Simulation summary

MoNb$_2$Rh (P4/mmm, tetragonal) / r2SCAN / plasma frequency: 5.64 eV / Fermi-surface rms average of v$_F$: 5.00 ×10⁵ m/s / ρλ: 8.34 ×10⁻¹⁶ Ω m² / min. plasma freq.: 5.52 eV / plasma frequency along the direction where it is highest: 5.88 eV / ρλ product along the best axis: 7.60 ×10⁻¹⁶ Ω m²
AlAu$_3$Sc (C2/m, monoclinic) / r2SCAN / plasma frequency: 4.44 eV / Fermi-surface rms average of v$_F$: 7.57 ×10⁵ m/s / ρλ: 20.1 ×10⁻¹⁶ Ω m² / min. plasma freq.: 2.77 eV / plasma frequency along the direction where it is highest: 5.69 eV / ρλ product along the best axis: 13.7 ×10⁻¹⁶ Ω m²
Al$_3$Cu$_{10}$ (P6$_3$/m, hexagonal) / r2SCAN / plasma frequency: 6.92 eV / Fermi-surface rms average of v$_F$: 8.42 ×10⁵ m/s / ρλ: 9.38 ×10⁻¹⁶ Ω m² / min. plasma freq.: 5.98 eV / plasma frequency along the direction where it is highest: 8.48 eV / ρλ product along the best axis: 6.60 ×10⁻¹⁶ Ω m²
As$_4$Ca$_2$CuPt$_3$ (P-4m2, tetragonal) / r2SCAN / plasma frequency: 4.07 eV / Fermi-surface rms average of v$_F$: 6.95 ×10⁵ m/s / ρλ: 21.4 ×10⁻¹⁶ Ω m² / min. plasma freq.: 3.03 eV / plasma frequency along the direction where it is highest: 4.50 eV / ρλ product along the best axis: 17.4 ×10⁻¹⁶ Ω m²
AgCu$_3$F$_{12}$Li$_4$ (Im-3, cubic) / r2SCAN+U / plasma frequency: 0.99 eV / Fermi-surface rms average of v$_F$: 0.82 ×10⁵ m/s / ρλ: 44.4 ×10⁻¹⁶ Ω m² / spin polarisation of the current: 100 %
Au$_2$La$_2$Sb (P4/mbm, tetragonal) / r2SCAN+rVV10 / plasma frequency: 3.41 eV / Fermi-surface rms average of v$_F$: 5.18 ×10⁵ m/s / ρλ: 23.2 ×10⁻¹⁶ Ω m² / min. plasma freq.: 3.25 eV / plasma frequency along the direction where it is highest: 3.72 eV / ρλ product along the best axis: 18.9 ×10⁻¹⁶ Ω m²
Al$_4$Ba$_2$PdPt$_3$ (P-4m2, tetragonal) / r2SCAN / plasma frequency: 4.30 eV / Fermi-surface rms average of v$_F$: 5.39 ×10⁵ m/s / ρλ: 14.8 ×10⁻¹⁶ Ω m² / min. plasma freq.: 2.91 eV / plasma frequency along the direction where it is highest: 4.85 eV / ρλ product along the best axis: 11.3 ×10⁻¹⁶ Ω m²
Au$_3$Ta (P-6m2, hexagonal) / r2SCAN / plasma frequency: 5.71 eV / Fermi-surface rms average of v$_F$: 7.29 ×10⁵ m/s / ρλ: 11.5 ×10⁻¹⁶ Ω m² / min. plasma freq.: 4.81 eV / plasma frequency along the direction where it is highest: 6.11 eV / ρλ product along the best axis: 10.5 ×10⁻¹⁶ Ω m²
Ni$_9$ScZn$_2$ (P4/mmm, tetragonal) / r2SCAN / plasma frequency: 3.85 eV / Fermi-surface rms average of v$_F$: 3.10 ×10⁵ m/s / ρλ: 12.4 ×10⁻¹⁶ Ω m² / min. plasma freq.: 3.10 eV / plasma frequency along the direction where it is highest: 4.18 eV / ρλ product along the best axis: 10.4 ×10⁻¹⁶ Ω m²
Mg3Pt2 (P-3m1) / r2SCAN / plasma frequency: 5.79 eV / Fermi-surface rms average of v$_F$: 8.00 ×10⁵ m/s / ρλ: 12.4 ×10⁻¹⁶ Ω m² / min. plasma freq.: 5.38 eV / plasma frequency along the direction where it is highest: 5.99 eV / ρλ product along the best axis: 12.0 ×10⁻¹⁶ Ω m²
Ir$_3$ScZr$_2$ (P4/mmm, tetragonal) / r2SCAN / plasma frequency: 6.03 eV / Fermi-surface rms average of v$_F$: 6.39 ×10⁵ m/s / ρλ: 8.95 ×10⁻¹⁶ Ω m² / min. plasma freq.: 3.96 eV / plasma frequency along the direction where it is highest: 6.83 eV / ρλ product along the best axis: 6.96 ×10⁻¹⁶ Ω m²
Sc2Pt4Si3 (Cmce) / r2SCAN / plasma frequency: 2.90 eV / Fermi-surface rms average of v$_F$: 4.10 ×10⁵ m/s / ρλ: 26.1 ×10⁻¹⁶ Ω m² / min. plasma freq.: 2.82 eV / plasma frequency along the direction where it is highest: 2.94 eV / ρλ product along the best axis: 25.8 ×10⁻¹⁶ Ω m²
Fe$_3$W$_4$ (P6/mmm, hexagonal) / r2SCAN / plasma frequency: 3.21 eV / Fermi-surface rms average of v$_F$: 2.33 ×10⁵ m/s / ρλ: 13.6 ×10⁻¹⁶ Ω m² / min. plasma freq.: 3.19 eV / plasma frequency along the direction where it is highest: 3.22 eV / ρλ product along the best axis: 12.3 ×10⁻¹⁶ Ω m²
Bi2Cu2ScO4S2 (I4/mmm) / r2SCAN+rVV10 / plasma frequency: 1.77 eV / Fermi-surface rms average of v$_F$: 2.85 ×10⁵ m/s / ρλ: 46.2 ×10⁻¹⁶ Ω m² / min. plasma freq.: 0.50 eV / plasma frequency along the direction where it is highest: 2.13 eV / ρλ product along the best axis: 32.0 ×10⁻¹⁶ Ω m²
AuPt$_2$Zn$_3$ (P4/mmm, tetragonal) / r2SCAN / plasma frequency: 7.09 eV / Fermi-surface rms average of v$_F$: 10.7 ×10⁵ m/s / ρλ: 11.5 ×10⁻¹⁶ Ω m² / min. plasma freq.: 6.47 eV / plasma frequency along the direction where it is highest: 8.19 eV / ρλ product along the best axis: 9.49 ×10⁻¹⁶ Ω m²
AgLa$_5$Sn$_2$ (I4/mmm, tetragonal) / r2SCAN / plasma frequency: 3.22 eV / Fermi-surface rms average of v$_F$: 3.49 ×10⁵ m/s / ρλ: 17.5 ×10⁻¹⁶ Ω m² / min. plasma freq.: 2.66 eV / plasma frequency along the direction where it is highest: 3.46 eV / ρλ product along the best axis: 15.4 ×10⁻¹⁶ Ω m²
B$_2$O$_6$PdYb$_2$ (P-1, triclinic) / r2SCAN / plasma frequency: 0.15 eV / Fermi-surface rms average of v$_F$: 0.08 ×10⁵ m/s / ρλ: 196 ×10⁻¹⁶ Ω m² / min. plasma freq.: 0.05 eV / plasma frequency along the direction where it is highest: 0.25 eV / ρλ product along the best axis: 74.3 ×10⁻¹⁶ Ω m²
Pd$_2$RhV$_2$ (I4/mmm, tetragonal) / r2SCAN / plasma frequency: 3.94 eV / Fermi-surface rms average of v$_F$: 3.93 ×10⁵ m/s / ρλ: 13.7 ×10⁻¹⁶ Ω m² / min. plasma freq.: 2.29 eV / plasma frequency along the direction where it is highest: 4.55 eV / ρλ product along the best axis: 10.4 ×10⁻¹⁶ Ω m²
NiSc$_6$Si$_2$ (P-62m, hexagonal) / r2SCAN / plasma frequency: 2.38 eV / Fermi-surface rms average of v$_F$: 2.51 ×10⁵ m/s / ρλ: 25.8 ×10⁻¹⁶ Ω m² / min. plasma freq.: 1.29 eV / plasma frequency along the direction where it is highest: 3.69 eV / ρλ product along the best axis: 12.1 ×10⁻¹⁶ Ω m²
Ru$_5$Y$_6$Zn (Immm, orthorhombic) / r2SCAN / plasma frequency: 4.34 eV / Fermi-surface rms average of v$_F$: 5.44 ×10⁵ m/s / ρλ: 15.1 ×10⁻¹⁶ Ω m² / min. plasma freq.: 4.22 eV / plasma frequency along the direction where it is highest: 4.49 eV / ρλ product along the best axis: 13.8 ×10⁻¹⁶ Ω m²
BiSbZr$_6$ (Pm-3, cubic) / r2SCAN / plasma frequency: 3.98 eV / Fermi-surface rms average of v$_F$: 3.18 ×10⁵ m/s / ρλ: 10.5 ×10⁻¹⁶ Ω m²
Te$_8$Ti$_4$Zr (R-3m, rhombohedral) / r2SCAN+rVV10 / plasma frequency: 2.38 eV / Fermi-surface rms average of v$_F$: 3.83 ×10⁵ m/s / ρλ: 36.0 ×10⁻¹⁶ Ω m² / min. plasma freq.: 2.20 eV / plasma frequency along the direction where it is highest: 2.47 eV / ρλ product along the best axis: 32.2 ×10⁻¹⁶ Ω m²
Ca3Zn3Si (C2/m) / r2SCAN / plasma frequency: 3.05 eV / Fermi-surface rms average of v$_F$: 3.96 ×10⁵ m/s / ρλ: 23.0 ×10⁻¹⁶ Ω m² / min. plasma freq.: 2.07 eV / plasma frequency along the direction where it is highest: 3.72 eV / ρλ product along the best axis: 15.7 ×10⁻¹⁶ Ω m²
La$_2$RhSi (P2$_1$/m, monoclinic) / r2SCAN / plasma frequency: 2.50 eV / Fermi-surface rms average of v$_F$: 2.86 ×10⁵ m/s / ρλ: 24.2 ×10⁻¹⁶ Ω m² / min. plasma freq.: 2.00 eV / plasma frequency along the direction where it is highest: 2.78 eV / ρλ product along the best axis: 20.1 ×10⁻¹⁶ Ω m²
CuAl5 (P4/mmm) / r2SCAN / plasma frequency: 9.73 eV / Fermi-surface rms average of v$_F$: 12.5 ×10⁵ m/s / ρλ: 6.83 ×10⁻¹⁶ Ω m² / min. plasma freq.: 8.82 eV / plasma frequency along the direction where it is highest: 10.15 eV / ρλ product along the best axis: 6.44 ×10⁻¹⁶ Ω m²
Mn2NiAl (F-43m) / r2SCAN / plasma frequency: 3.94 eV / Fermi-surface rms average of v$_F$: 3.98 ×10⁵ m/s / ρλ: 13.2 ×10⁻¹⁶ Ω m² / spin polarisation of the current: -58 %
FeGeNU (P4/nmm, tetragonal) / r2SCAN / plasma frequency: 2.74 eV / Fermi-surface rms average of v$_F$: 2.38 ×10⁵ m/s / ρλ: 16.8 ×10⁻¹⁶ Ω m² / min. plasma freq.: 2.19 eV / plasma frequency along the direction where it is highest: 2.98 eV / ρλ product along the best axis: 14.6 ×10⁻¹⁶ Ω m²
Ni$_7$P$_4$ (P-6m2, hexagonal) / r2SCAN / plasma frequency: 3.24 eV / Fermi-surface rms average of v$_F$: 2.57 ×10⁵ m/s / ρλ: 15.2 ×10⁻¹⁶ Ω m² / min. plasma freq.: 3.07 eV / plasma frequency along the direction where it is highest: 3.56 eV / ρλ product along the best axis: 12.3 ×10⁻¹⁶ Ω m²
Y4SiAs2Se (I-4m2) / r2SCAN / plasma frequency: 1.88 eV / Fermi-surface rms average of v$_F$: 5.38 ×10⁵ m/s / ρλ: 79.5 ×10⁻¹⁶ Ω m² / min. plasma freq.: 1.82 eV / plasma frequency along the direction where it is highest: 2.00 eV / ρλ product along the best axis: 71.7 ×10⁻¹⁶ Ω m²
Pd$_6$Pt$_2$W (C2/m, monoclinic) / r2SCAN / plasma frequency: 3.80 eV / Fermi-surface rms average of v$_F$: 3.48 ×10⁵ m/s / ρλ: 13.2 ×10⁻¹⁶ Ω m² / min. plasma freq.: 3.28 eV / plasma frequency along the direction where it is highest: 4.11 eV / ρλ product along the best axis: 11.5 ×10⁻¹⁶ Ω m²
CeY2Pb7 intermetallic (Cmmm) / r2SCAN / plasma frequency: 4.02 eV / Fermi-surface rms average of v$_F$: 5.91 ×10⁵ m/s / ρλ: 19.9 ×10⁻¹⁶ Ω m² / min. plasma freq.: 3.23 eV / plasma frequency along the direction where it is highest: 4.67 eV / ρλ product along the best axis: 15.8 ×10⁻¹⁶ Ω m²
AlGePd$_4$ (Pmc2$_1$, orthorhombic) / r2SCAN / plasma frequency: 3.58 eV / Fermi-surface rms average of v$_F$: 5.71 ×10⁵ m/s / ρλ: 23.6 ×10⁻¹⁶ Ω m² / min. plasma freq.: 2.58 eV / plasma frequency along the direction where it is highest: 4.44 eV / ρλ product along the best axis: 16.9 ×10⁻¹⁶ Ω m²